Computed values

HSE06 hybrid DFT run on cubic Tl2SeCl6 (Fm-3m, No. 225) finished: computed direct band gap = 3.28 eV, computed SOC-corrected band gap = 3.03 eV, computed direct band gap with SOC = 3.26 eV
r2SCAN+rVV10 run on triclinic C11H11NO3S2 (P-1, No. 2) finished: energy offset between the first and second valence bands = 0.00 eV
r2SCAN meta-GGA run on cubic Th3HgC (Pm-3m, No. 221) finished: lightness (L*) = 83, CIELAB a* = -3, CIE 1976 b* coordinate = 3, C* = 4
r2SCAN+rVV10 run on orthorhombic CsAgPaS3 (Cmcm, No. 63) finished: net spin moment = 0.0 Bohr magnetons per atom
r2SCAN meta-GGA run on orthorhombic Nb4As3 (Cmcm, No. 63) finished: ħω_p = 2.46 eV, root-mean-square Fermi velocity = 2.84 ×10⁵ m/s, resistivity–mean free path product (ρλ) = 25.1 ×10⁻¹⁶ Ω m², lowest free-carrier plasma energy = 2.30 eV, max. plasma freq. = 2.58 eV, best-axis ρλ = 23.6 ×10⁻¹⁶ Ω m²
r2SCAN+rVV10 run on MoP2O8 (P21212) finished: E_f = -2.2 eV atom⁻¹
r2SCAN meta-GGA run on ilmenite sodium bismuthate(V) finished: EFG V_zz (Na) = 0.29 ×10²¹ V/m², η_Q(Na) = 0.00, modulus of the sodium nuclear quadrupole coupling e²Qq/h = 0.725 MHz, frequency of the uppermost Na NQR line = 0.363 MHz, EFG V_zz (Bi) = 10.4 ×10²¹ V/m², η_Q(Bi) = 0.00
r2SCAN meta-GGA run on rhombohedral magnesium hexafluorostannate (R-3, No. 148) finished: B_0 = 22 GPa
r2SCAN meta-GGA run on LaNiAu (P21/c) finished: real relative permittivity (n² − k²) at 633 nm = -0.52, ε_2 at 633 nm = 21
r2SCAN meta-GGA run on orthorhombic ZrAl (Pbcm, No. 57) finished: unscreened free-carrier plasma energy ħω_p = 2.26 eV, minimum unscreened ħω_p over polarizations = 1.75 eV, lowest-energy plasmon = 15.97 eV, negative of the ratio of the real to the imaginary part of the permittivity at 633 nm = 0.00, absorptance averaged over the solar spectrum in the opaque limit = 43 %, visible light transmittance of a 10 nm film = 24 %
r2SCAN meta-GGA run on Co25Al4 (I-43m) finished: average atomic basin volume of cobalt from Bader analysis = 12.0 Å^3, average atomic basin volume of aluminum from Bader analysis = 5.9 Å^3
r2SCAN meta-GGA run on tetragonal LiAcOS (P4/nmm, No. 129) finished: energy offset between the first and second valence bands = 0.00 eV
r2SCAN meta-GGA run on orthorhombic Ag6Au5Ga (Immm, No. 71) finished: (ρλ)_max (worst transport axis) = 12.5 ×10⁻¹⁶ Ω m²
r2SCAN meta-GGA run on monoclinic VPdAu (C2/c, No. 15) finished: ħω_p = 2.20 eV, root-mean-square Fermi velocity = 2.38 ×10⁵ m/s, resistivity–mean free path product (ρλ) = 26.3 ×10⁻¹⁶ Ω m², lowest free-carrier plasma energy = 1.94 eV, max. plasma freq. = 2.63 eV, best-axis ρλ = 19.3 ×10⁻¹⁶ Ω m²
HSE06 hybrid DFT run on monoclinic Li2HgS2 (C2/m, No. 12) finished: computed bandgap = 3.4 eV
r2SCAN meta-GGA run on monoclinic CaCu2Sn2 (C2/m, No. 12) finished: interband contribution to ε_2 at 3 eV = 18, interband contribution to ε_2 at 5 eV = 6.5
r2SCAN meta-GGA run on Ca3Ga2Ge4O14 (C2) finished: B_0 = 117 GPa
r2SCAN meta-GGA run on monoclinic Sc8Co2Ru (C2/m, No. 12) finished: E_f = -0.2 eV atom⁻¹
r2SCAN meta-GGA run on monoclinic Sr8Ga2Sn (C2/m, No. 12) finished: ħω_p = 1.45 eV, root-mean-square Fermi velocity = 2.83 ×10⁵ m/s, resistivity–mean free path product (ρλ) = 71.5 ×10⁻¹⁶ Ω m², lowest free-carrier plasma energy = 1.28 eV, max. plasma freq. = 1.71 eV, best-axis ρλ = 55.7 ×10⁻¹⁶ Ω m²
r2SCAN meta-GGA run on orthorhombic La2WN4 (Fddd, No. 70) finished: n(N 2p) per atom summed over filled states = 4.0, barycentre of the filled part of the N 2p band referenced to the valence band edge E_v = -1.94 eV
r2SCAN meta-GGA run on orthorhombic Zr6TaIr5 (Cmmm, No. 65) finished: average atomic basin volume of zirconium from Bader analysis = 13.0 Å^3, average atomic basin volume of tantalum from Bader analysis = 20.2 Å^3, average atomic basin volume of iridium from Bader analysis = 23.6 Å^3
r2SCAN meta-GGA run on rhombohedral Ca2NpIr3 (R-3m, No. 166) finished: n(Np 6d) per atom summed over filled states = 3.4, centroid of the occupied Np 6d PDOS (E_F = 0) = -3.03 eV, n(Np 5f) per atom summed over filled states = 4.2, centroid of the occupied Np 5f PDOS (E_F = 0) = -1.41 eV, n(Ir 5d) per atom summed over filled states = 8.0, centroid of the occupied Ir 5d PDOS (E_F = 0) = -2.67 eV
r2SCAN+rVV10 run on trigonal Ce2H2IBr3 (P3m1, No. 156) finished: mean atoms-in-molecules (AIM) charge on Ce = 1.86 e, mean atoms-in-molecules (AIM) charge on H = -0.60 e, mean atoms-in-molecules (AIM) charge on I = -0.57 e, mean atoms-in-molecules (AIM) charge on Br = -0.65 e
r2SCAN+rVV10 shifted to the HSE06 gap run on monoclinic PdAl2Cl8 (P2_1/c, No. 14) finished: direct absorption onset at α = 1 μm⁻¹ = 3.13 eV, computed excess of the optical onset over the energy gap = 0.03 eV, direct absorption onset at α = 10 μm⁻¹ = 4.12 eV, direct absorption coefficient at 589 nm = 0.00 per μm, ideal PCE at 0.5 μm absorber thickness (direct transitions only) = 1.7 %
r2SCAN meta-GGA run on monoclinic La6Pt2In (C2/m, No. 12) finished: atomic volume = 30 Å³ per atom
r2SCAN meta-GGA run on tetragonal ordered Ba0.2Ca0.8Pd (P4/mmm, No. 123) finished: lightness (L*) = 83, CIELAB a* = -1, CIE 1976 b* coordinate = 16, C* = 16
r2SCAN+rVV10 run on monoclinic NaCa2InCl8 (P2/m, No. 10) finished: modulus of the calcium nuclear quadrupole coupling e²Qq/h = 0.961 MHz, frequency of the uppermost Ca NQR line = 0.184 MHz, EFG V_zz (In) = 6.29 ×10²¹ V/m², η_Q(In) = 0.22, modulus of the indium nuclear quadrupole coupling e²Qq/h = 117 MHz, frequency of the uppermost In NQR line = 19.5 MHz
r2SCAN meta-GGA run on tetragonal YPt2Ge2 (P4/nmm, No. 129) finished: density of electronic states at ε_F = 0.50 per eV per atom
r2SCAN meta-GGA run on tetragonal BaPdCuGe2 (I-4m2, No. 119) finished: EFG V_zz (Ba) = -3.36 ×10²¹ V/m², η_Q(Ba) = 0.00, modulus of the barium nuclear quadrupole coupling e²Qq/h = 19.2 MHz, frequency of the uppermost Ba NQR line = 9.58 MHz, EFG V_zz (Pd) = 3.08 ×10²¹ V/m², η_Q(Pd) = 0.00
r2SCAN meta-GGA run on hexagonal SrZn2 (P6/mmm, No. 191) finished: interband contribution to ε_2 at 0.5 eV = 38, interband contribution to ε_2 at 0.75 eV = 13, interband contribution to ε_2 at 1 eV = 16, interband contribution to ε_2 at 1.25 eV = 17, interband contribution to ε_2 at 1.5 eV = 16, interband contribution to ε_2 at 2 eV = 6.0
r2SCAN+U run on Rb2NaUCl6 (P21/c) finished: absolute local spin moment on U including SOC = 2.61 Bohr magnetons, total spin moment (SOC included) = 2.90 μB per formula unit
r2SCAN meta-GGA run on hexagonal BaNi3Al2 (P6/mmm, No. 191) finished: real relative permittivity (n² − k²) at 633 nm = -7.3, ε_2 at 633 nm = 9.2